Compound & Space group & System & Method & Remark & Result \\
\hline
tetragonal Mn$_3$Co$_4$Pt & P4mm, tetragonal & neutral cobalt vacancy ($\mathrm{V_{Co}}$) (next to 4 Co and 8 Mn), 32-atom cell & r2SCAN meta-GGA & - & average DOS within approximately ±0.4 eV of the Fermi level 0.952 states/eV per atom; spin polarisation in the vicinity of the Fermi level -11.24 %; total magnetic moment per cell 65.59 Bohr magnetons; largest local spin magnetic moment μ$_{spin}$ 3.225 Bohr magnetons \\
VRh8 & I4/mmm & - & r2SCAN meta-GGA & - & average DOS within approximately ±0.2 eV of the Fermi level 1.029 states/eV per atom \\
Ag5Zn2Ga4 & C2/m & (100) surface, 9.2 Å film & DFT-LDA & - & E$_{vac}$ − E$_F$ 4.6 eV \\
trigonal W$_2$S$_3$Se & P3m1, trigonal & tantalum incorporated on the tungsten sublattice ($\mathrm{Ta_{W}}$) (next to 3 S and 3 Se), 25% Ta & r2SCAN+D3(BJ) & - & lattice constant a 3.237 Å; cell length c 12.52 Å; ⟨d$_{NN}$⟩ (dopant site, 6-fold coordination) 2.501 Å; relative change in volume per atom 1.978 % \\
In6GaP7 & P1 & S substituting for P (site 2 of 4), 1 in 14 & DFT (PBEsol) & doubtful & ΔE$_{sub}$ 0.1 eV \\
trigonal Li$_2$BaCaP$_2$ & P-3m1, trigonal & neutral calcium vacancy ($\mathrm{V_{Ca}}$), 54-atom cell, from the pure elements & DFT-LDA & doubtful: it includes the strain energy of another functional's geometry & E$_f$ 3.3 eV \\
rhombohedral CsRbAuCl & R3m, rhombohedral & (11-20) surface, 7.2 Å film & GW (G0W0@PBE) & doubtful & calculated min. direct gap 5.433 eV \\
Pd9NiSn2 & P4/mmm & Cd substituting for Pd (site 2 of 4), 11.1% Cd & DFT (PBEsol) & - & average DOS within approximately ±0.4 eV of the Fermi level 0.878 states/eV per atom; spin polarisation in the vicinity of the Fermi level -25.56 %; total magnetic moment per cell 0.867 Bohr magnetons; largest local spin magnetic moment μ$_{spin}$ 0.596 Bohr magnetons \\